r2SCAN+rVV10 run on AlSnAsO4 (P-1) finished: E_f = -2.0 eV/atom
r2SCAN+U run on MnVF5 (C2/c, No. 15) finished: theoretical band gap = 1.7 eV
r2SCAN+rVV10 run on Rb7TlGe7SiTe12 (P1) finished: total magnetic moment per atom = 0.0 Bohr magnetons per atom
r2SCAN run on In4C (P-3, No. 147) finished: mass density = 6.74 g/cm³, atomization energy per atom = 3.42 eV/atom, density of states at the Fermi energy = 0.36 per eV per atom
r2SCAN run on CsPdF4 (C2/c, No. 15) finished: mass density = 5.06 g/cm³, decomposition energy ΔE_d (compound minus competing phases) = 31 meV atom⁻¹, atomization energy per atom = 3.46 eV/atom
r2SCAN+rVV10 run on Cu3VS3 (P63/mmc, No. 194) (remark: the magnetic order is undecided) finished: total magnetic moment per atom = 0.0 Bohr magnetons per atom
r2SCAN run on ZrTe (I41md, No. 109) finished: mass density = 7.47 g/cm³, decomposition energy ΔE_d (compound minus competing phases) = 13 meV atom⁻¹, atomization energy per atom = 5.01 eV/atom, density of states at the Fermi energy = 0.06 per eV per atom
r2SCAN run on YScAl2O6 (C2/c) finished: total magnetic moment per atom = 0.0 Bohr magnetons per atom